Simulation summary

crystal, symmetry, case, theory, result
BaSrMg₂SeS₃, "Pmm2, no. 25", -, PET-OMat-S (machine-learned potential), formation enthalpy -1.70 eV per atom
In₄NAs₃, "Pmm2, no. 25", -, PBEsol, average volume per atom 24.4 Å³ per atom
CdHg₄STe₄, "Imm2, no. 44", in the MgHg₄STe₄ lattice, PBEsol, lowest zone-centre optic mode frequency (negative when imaginary) 12.25 1/cm
YVS4, P-1, -, DD-RSH-CAM, calculated minimum direct band gap 3.084 eV